crystal, system, method, remark, result
clean C54 TiSi2(001) surface, "surface Ti atom (bonded to H and 8 Si; 0.1 Å above the adsorbate-free surface's top heavy atom) beside intact adsorbed SiH4, coverage = 0.64/nm2", RPBE ΔSCF on r2SCAN+rVV10 geometries, "its lab check passed, but had no case like this; the thin slab distorts; the surface is metastable, as it has a lower form; its calibration, in a metal, may not carry over", Ti 2p3/2 XPS peak position on a Fermi-referenced binding-energy scale calibrated with one measured line 453.94 eV
bare NiAl(110) surface, "Ti atom (bonded to 4 N, and to 2 Ni of the surface) of intact adsorbed Ti(NMe2)4, coverage = 1.08/nm2", r2SCAN ΔSCF on r2SCAN+rVV10 geometries, "its lab check passed, but had no case like this; its calibration, in a metal, may not carry over; less sure for a transition metal in a compound", Ti 2p3/2 XPS peak position on a Fermi-referenced binding-energy scale calibrated with one measured line 455.34 eV
hydroxylated anatase TiO2(001) at a terminal OH coverage of 4.7 nm⁻², "Ti atom (in C4H12N2Ti; bonded to 2 N, and to 3 O of the surface) of the adsorbed product of the step O-H* + O-Ti(NMe2)3* → (O)2Ti(NMe2)2* + HNMe2 (earlier: Ti(NMe2)4 binds at O-H and loses NMe2 as HNMe2), coverage = 0.78/nm2", HSE06 ΔSCF on r2SCAN+rVV10 geometries, "its lab check passed, but had no case like this; the real surface's full reconstruction is left out; its calibration, in a metal, may not carry over; the product may have lower forms; less sure for a transition metal in a compound", "EB(Ti 2p3/2) (adsorbate-free surface E_vac = 0, calibrated to one experimental line) 462.43 eV"
bare a-InGaZnO4, "Ti atom (bonded to 4 N, and to O of the surface) of intact adsorbed Ti(NMe2)4, coverage = 0.86/nm2", r2SCAN ΔSCF on r2SCAN+rVV10 geometries, "its lab check passed, but had no case like this; one small patch, and a learned potential made the glass; its calibration, in a metal, may not carry over; at best metastable, as a reacted form is lower; less sure for a transition metal in a compound", "EB(Ti 2p3/2) (adsorbate-free surface E_vac = 0, calibrated to one experimental line) 462.10 eV"
"TiN(111), with a full layer of NH in the places of the next N", surface Ti atom (bonded to 6 N; 3.5 Å below the surface's top heavy atom; one of 12 alike), r2SCAN ΔSCF on r2SCAN+rVV10 geometries, "its lab check passed, but had no case like this; an idealized termination; its calibration, in a metal, may not carry over", Ti 2p3/2 XPS peak position on a Fermi-referenced binding-energy scale calibrated with one measured line 454.71 eV
monoclinic ZrO2(010) between TiN(001) electrodes with 5.5 more O per nm², mean line of the regular Ti atoms inside the electrode in a stack, PBEsol ΔSCF on r2SCAN geometries, one small model of the interface, Fermi-level-referenced Ti 2p3/2 binding energy (calibrated with one measured line) 455.49 eV
TiN(001)–amorphous HfO2–TiN(001) junction with O added at an areal density of 5.2 nm⁻², added Ti atom (bonded to 6 O at 1.80 to 2.42 Å; 2.6 Å into the amorphous HfO2 from the electrode's outer plane) at Ti on Hf's site (2.6 Å into the amorphous HfO2 from the electrode's outer plane) in a stack, r2SCAN ΔSCF, "atoms' shifts narrowly missed their lab check; one small model of the interface; the stack has a lower, rebuilt form; a final state screened by an electron from the metal, up to 1 eV under the poorly screened one", Fermi-level-referenced Ti 2p3/2 binding energy (calibrated with one measured line) 457.12 eV; Ti 2p CLS vs. the average BE in the defect-free electrode interior 2.06 eV
TiN(001)–amorphous Al2O3–TiN(001) junction with O added at an areal density of 5.2 nm⁻², Ti atom (bonded to 1 O at 1.90 Å and 6 N at 2.10 to 2.35 Å; bonded to the added O; 4.3 Å into the electrode from the electrode's outer plane) at interstitial O (3.2 Å into the electrode from the electrode's outer plane) in a stack, r2SCAN ΔSCF, "atoms' shifts narrowly missed their lab check; one small model of the interface; the stack has a lower, rebuilt form", Fermi-level-referenced Ti 2p3/2 binding energy (calibrated with one measured line) 455.32 eV; Ti 2p CLS vs. the average BE in the defect-free electrode interior 0.29 eV
orthorhombic Hf0.5Zr0.5O2 between TiN(111) electrodes, Ti atom (bonded to 3 N at 2.05 to 2.08 Å and 1 O at 2.24 Å; in the electrode's outer plane that the polarization points away from) in a stack, r2SCAN ΔSCF, atoms' shifts narrowly missed their lab check; one small model of the interface; the stack's own moments are left out, Fermi-level-referenced Ti 2p3/2 binding energy (calibrated with one measured line) 454.54 eV; Ti 2p chemical shift from the mean binding energy in the electrode interior -0.58 eV
TiN(001)–amorphous SiO2–TiN(001) junction with O added at an areal density of 1.7 nm⁻², Ti atom (bonded to 5 N at 1.98 to 2.17 Å; in the electrode's outer plane) in a stack, PBEsol ΔSCF on r2SCAN geometries, atoms' shifts narrowly missed their lab check; one small model of the interface, Fermi-level-referenced Ti 2p3/2 binding energy (calibrated with one measured line) 455.67 eV; Ti 2p chemical shift from the mean binding energy in the electrode interior 0.13 eV; initial-state contribution to the Ti 2p core-level shift relative to the mean line inside the electrode 0.16 eV; final-state contribution to the Ti 2p core-level shift relative to the mean line inside the electrode -0.03 eV
(001)-oriented monoclinic HfO2 between (001)-oriented Ti3AlC electrodes, "Ti atom (bonded to 1 O at 2.32 Å, 3 Al at 2.73 to 3.07 Å and 4 Ti at 2.89 to 3.00 Å; 2.3 Å from the defect's centre; 0.3 Å outside the electrode's outer plane) at a C vacancy (2.0 Å into the electrode from the electrode's outer plane) in a stack", PBEsol ΔSCF on r2SCAN geometries, atoms' shifts narrowly missed their lab check; one small model of the interface; the stack's own moments are left out, Fermi-level-referenced Ti 2p3/2 binding energy (calibrated with one measured line) 454.82 eV; Ti 2p CLS vs. the average BE in the defect-free electrode interior 0.23 eV; initial-state contribution to the Ti 2p core-level shift relative to the mean line position inside the electrode without the defect 0.56 eV; final-state contribution to the Ti 2p core-level shift relative to the mean line inside the electrode without the defect -0.33 eV
gaseous (cyclopentadienyl)trimethoxotitanium (TiCp(OMe)3), "Ti atom (bonded to 3 O and 5 C), isolated molecule", RPBE ΔSCF on r2SCAN+rVV10 geometries, "its calibration, in a metal, may not carry over; less sure for a transition metal in a compound", Ti 2p3/2 core-electron binding energy (CEBE) relative to vacuum after calibration to a single measured line 461.90 eV